TiNiRhIn (I4̄m2, #119); DFT-r2SCAN; resistivity times mean free path along worst axis: 52.1 ×10⁻¹⁶ Ω m²